Calculated properties

β-Si3N4(0001) with 6.0 OH and 6.0 NH per nm², surface O atom (bonded to Si, and to W of the adsorbate; accepting 2 H bonds from N; 0.1 Å below the adsorbate-free surface's top heavy atom) beside intact adsorbed WF6, coverage 0.67 per nm² | r²SCAN on r²SCAN+rVV10 geometries (remark: the surface is metastable, as it has a lower form; a bond of the surface opens) | Bader charge of O (ground state): -1.40 e | Bader charge of O (with the core hole, counting its charge): -0.84 e
Pt(111), with a quarter layer of O in fcc hollows (2×2), O atom (in OH; bonded to H, and to Pt of the surface) of reacted acetic acid (split into C2H3O (on O and Pt) and OH (on Pt)), coverage 0.94 per nm² | r²SCAN on r²SCAN+rVV10 geometries (remark: other products may be lower) | Bader charge of O (ground state): -0.99 e | Bader charge of O (with the core hole, counting its charge): -0.75 e | adsorbate's gain of Bader electrons with the core hole (which overstates the charge transfer): 0.60
beta-Ga2O3 (#12), C-for-O substitution paired with a Li-for-Ga substitution, q = +2 e, on the O site with 3 Ga neighbours at 1.84 to 1.94 Å, the O site with 4 Ga neighbours at 1.87 to 2.07 Å and the Ga site with 6 O neighbours at 1.94 to 2.08 Å | r2SCAN meta-GGA | Bader charge of O (one atom 2.9 Å from the defect's centre): -1.31 e | Bader charge of Ga (mean over 2 atoms 3.0 Å from the defect's centre): 1.96 e | Bader charge of O (one atom 3.0 Å from the defect's centre): -1.27 e | Bader charge of Ga (one atom 3.4 Å from the defect's centre): 1.96 e | Bader charge of O (one atom 3.5 Å from the defect's centre): -1.28 e | Bader charge of Ga (one atom 3.7 Å from the defect's centre, the lower in value of 2 sorts there): 1.91 e
(0001) face of hexagonal-phase La2O3 after hydroxylation, with OH at an areal density of 10.0 nm⁻², surface O atom (bonded to H and 3 La, and to Hf of the adsorbate; donating an H bond to O; 0.1 Å below the adsorbate-free surface's top heavy atom) beside the adsorbed product of the step O-Hf(NMe2)3* + H2O → O-Hf(NMe2)2(OH)* + HNMe2 (earlier: Hf(NMe2)4 binds at O-H and loses NMe2 as HNMe2), θ = 0.83 nm⁻² | r²SCAN on r²SCAN+rVV10 geometries (remark: one of several forms of this termination; the surface is metastable, as it has a lower form; the product may have lower forms) | Bader charge of O (ground state): -1.37 e